crystal; space group; case; method; remark; result; expt.
Sb2STe2; R3m; -; PBE+D3(BJ); -; "elastic constant C13 27.80 GPa; elastic constant C33 50.10 GPa; elastic constant C44 35.95 GPa"; -
KI; Fm-3m; (001) surface, 10.5 Å film; DFT (PBE); -; surface energy 0.08 J/m2; surface energy 0.139 J/m² ((001) face, extrapolated to 0 K, cleavage or contact angle)
D0a TaNi3(100) surface; -; thickness t = 6.4 Å; SevenNet-0 (machine-learned potential); -; surface energy 1.83 J/m2; -
In4GaP3Sb2; R3m; -; DFT (PBEsol); -; "lattice constant a 4.271 Å; lattice constant c 52.88 Å; density 5.162 g/cm³; mean distance to the nearest neighbour 2.576 Å; shortest distance between two atoms 2.533 Å"; -
tetragonal ordered Hf0.5Ti0.5O2(100) surface; I-4m2; thickness t = 5.8 Å; DFT (LDA); -; electron affinity 4.36 eV; -
rutile HfO2; P42/mnm; (001) surface, 6.4 Å film; DFT (PBE); -; ionization potential 6.47 eV; -
trigonal Cd3Hg3S5Se; P3m1; Bi atom occupying a S lattice site (site 1 of 5), doped with 6.67% bismuth; DFT (PBEsol); doubtful: the moment doesn't fit the electron count, so bands are partly filled on this k-mesh; calculated gap between filled and empty levels 0.000 eV; -
rhombohedral SnBiSbTe4; R3m; isolated sheet, 2 layers thick; hybrid DFT (HSE06); -; calculated band gap 0.69 eV; -
eta-AuSn4(001) surface; Ccce; thickness t = 13.3 Å; rev-vdW-DF2; -; work function 4.34 eV; -
Janus PtSSe; -; isolated sheet, 4 layers thick; DFT (PBE); doubtful; density of states within about 0.2 eV of the Fermi level 0.143 states/eV per atom; -
HfZrN2; P-6m2; -; optB88-vdW; doubtful: it includes the strain energy of another functional's geometry; formation energy -2.00 eV/atom; -
Hg2PBr; R3m; -; DFT (LDA); -; density of states within about 0.2 eV of the Fermi level 0.139 states/eV per atom; -